NaAu (Pm-3m, No. 221) / r2SCAN, from the optical spectrum / intraband plasma energy ħω_p 4.55 eV
ZnBe$_4$S$_5$ (I-4, No. 82), temperature: 900, bands: hse06, carriers: holes, doping: 19 / r2SCAN's bands fitted to HSE06's (with spin-orbit coupling) / HSE06+SOC band gap of the bands used 4.15 eV